First-principles data

Within r2SCAN meta-GGA, P-4m2 Si₃Ge with 1.9×10²⁰ Te atoms/cm³ occupying 0.521% of the Si positions (ordered alloy, periodic array of neutral dopants, site beside 2 Si and 2 Ge, at the undoped r2SCAN lattice, site symmetry mm2, no spin-orbit coupling) (remark: not checked against measurements; another form is close in energy, and other methods may prefer it) is found to have an energy of the conduction valley at 0.33 of the way from Γ to Z relative to the band edge in the undoped host of 0.189 eV and a Δ energy of the conduction valley 0.33 of the way from Γ to Z above the CBM, doped vs. undoped of -0.057 eV.

P-4m2 Si₃Ge with 2.5×10²⁰ Te atoms/cm³ occupying 0.694% of the Si positions (ordered alloy, periodic array of neutral dopants, site beside 2 Si and 2 Ge, at the undoped r2SCAN lattice, site symmetry mm2, no spin-orbit coupling) was studied in r2SCAN meta-GGA (remark: not checked against measurements; another form is close in energy, and other methods may prefer it; its carriers are neither clearly free nor bound), where its energy of the conduction valley at 0.33 of the way from Γ to Z relative to the band edge in the undoped host equals 0.189 eV and its Δ energy of the conduction valley 0.33 of the way from Γ to Z above the CBM, doped vs. undoped equals -0.053 eV.

P-4m2 Si₃Ge with 3.8×10²⁰ Pb atoms/cm³ occupying 1.04% of the Si positions (ordered alloy, periodic array of neutral dopants, site beside 2 Si and 2 Ge, at the undoped r2SCAN lattice, site symmetry mm2, no spin-orbit coupling) was studied in LAK on r²SCAN geometries (remark: not checked against measurements; another form is close in energy, and other methods may prefer it), where its energy of the conduction valley at 0.33 of the way from Γ to Z relative to the band edge in the undoped host equals 0.156 eV and its Δ energy of the conduction valley 0.33 of the way from Γ to Z above the CBM, doped vs. undoped equals -0.003 eV.